First-principles data

We ran rev-vdW-DF2 on H2* → 2 H* on Al/Ni-terminated NiAl(110) at 4.3 N(CH3)2 nm⁻² precoverage (A = 0.94 nm²) (remark: the barrier may be far too high, as the path may not begin at the reactant's lowest pose) and found that its breaking H–H bond length in the transition state is 1.12 Å, its magnitude of the TS imaginary frequency with the slab atoms held fixed is 738 1/cm, its Bader charge on the adsorbate in the transition state (net) is -0.22 e and its zero-point vibrational energy correction to the forward reaction barrier is 0.01 eV.

We ran rev-vdW-DF2 on the reaction H2* + I* → HI* + H* on Al/Cu-terminated θ-CuAl2(101) and found that its breaking H–H bond length in the transition state is 1.26 Å, its forming H-I bond distance at the TS is 1.77 Å, its magnitude of the TS imaginary frequency with the slab atoms held fixed is 362 1/cm, its Bader charge on the adsorbate in the transition state (net) is -0.64 e and its zero-point vibrational energy correction to the forward reaction barrier is -0.06 eV.

When H-H bond scission in adsorbed H2 to give 2 H* on Rh(111) precovered by 11.9 F nm⁻² (A = 1.01 nm²) is calculated with rev-vdW-DF2 (remark: the saddle has no imaginary mode on a rigid slab; the saddle is mainly another motion than the bond's breaking), the breaking H–H bond length in the transition state is 1.89 Å, the Bader charge on the adsorbate in the transition state (net) is 0.09 e and the zero-point vibrational energy correction to the forward reaction barrier is -0.08 eV.